First-principles data

PBE gives LuScSi2O7 in C2 (-0.8% biaxial strain in the (010) plane) a harmonic mean of the directional hole effective masses of 2.897 mₑ, a strain energy of 1.293 meV per atom and a mean in-plane stress (negative in compression) of -2.107 GPa.
PBE+D3(BJ) gives SbSI in #62 (+1.5% shear strain between [010] and [100]) a harmonic mean of the directional hole effective masses of 0.528 mₑ, a strain energy of 0.218 meV per atom and a σ_shear of 0.165 GPa.
r²SCAN predicts that HfWO5 in #5 (+1.2% biaxial strain in the (100) plane) (remark: doubtful) has a harmonic mean of the directional hole effective masses of 3.174 mₑ.
rev-vdW-DF2 gives B2O3 in #167 (+3% biaxial strain in the (0001) plane) (remark: doubtful) a harmonic mean of the directional hole effective masses of 2.084 mₑ.